DFT results

Crystal	Case	Theory	Remark	Result
germanium (100) surface in the 2×1 reconstruction with one hydrogen atom bonded to each dimer atom	C atom (in C2H5Zn; bonded to 2 H, C and Zn) of the adsorbed product of the step Ge-H* + ZnEt2 → Ge-ZnEt* + C2H6, 0.78 nm⁻² coverage	r²SCAN+rVV10	the product may have lower forms	bonded C–H distance 1.09 angstrom; carbon–carbon bond length 1.53 angstrom; bonded C–Zn distance 1.94 angstrom; height along the surface normal, measured from the adsorbate-free slab's topmost heavy atom 3.6 angstrom
bare (111)-oriented nickel surface	C atom (in C2H5; bonded to 2 H and C, and to 3 Ni of the surface) of the adsorbed product of the step ZnEt2 → ZnEt* + Et*, 1.20 nm⁻² coverage	r²SCAN+rVV10	the product may have lower forms	bonded C–H distance 1.13 angstrom; carbon–carbon bond length 1.54 angstrom; shortest adsorbate–surface C–Ni distance 2.06 angstrom; maximum bond length r_max(C–Ni_surf) 2.17 angstrom; height along the surface normal, measured from the adsorbate-free slab's topmost heavy atom 1.6 angstrom
clean (-111)-oriented monoclinic HfO2 surface	C atom (bonded to 2 H and 2 C; one of 2 alike) of intact adsorbed BuSH, 0.76 nm⁻² coverage	r²SCAN+rVV10	-	bonded C–H distance 1.10 angstrom; carbon–carbon bond length 1.52 angstrom; height along the surface normal, measured from the adsorbate-free slab's topmost heavy atom 2.6 angstrom
(101) face of alpha-cristobalite SiO2 carrying 4.9 hydroxyls per square nanometre as single silanols	C atom (in C7H9MgO3; bonded to H, O and 2 C) of the adsorbed product of the step O-Mg(EtCp)* + O3 → O-Mg(EtCpO3)* (earlier: Mg(EtCp)2 binds at O-H and loses EtCp as EtCpH), 0.61 nm⁻² coverage	r²SCAN+rVV10	the product may have lower forms	bonded C–H distance 1.10 angstrom; bonded C–O distance 1.44 angstrom; minimum C–C bond length 1.50 angstrom; maximum C–C bond length 1.58 angstrom; height along the surface normal, measured from the adsorbate-free slab's topmost heavy atom 2.2 angstrom